Calculated properties

We ran HSE06@PBE on a nanosheet of Sb2SeTe2 (+0.5% biaxial strain in its plane) and found that its calculated band gap is 1.00 eV.
When HgGaSe2Br (P2/m, #10) is calculated with r²SCAN, the calculated band gap is 0.20 eV.